Simulation summary

[r²SCAN+rVV10, from the optical spectrum] germanium antimonide [No. 164]: plasma energy of the free electrons = 8.14 eV